First-principles data

formula	system	theory	remark	VBM depth below vacuum [eV]
ordered W0.5Mo0.5S1.5Te0.5	isolated sheet	WC	doubtful	5.88
Sn2TiSe6	isolated sheet, +3% uniaxial strain along a shortest lattice vector, other dimensions held	DFT-PBE	-	5.82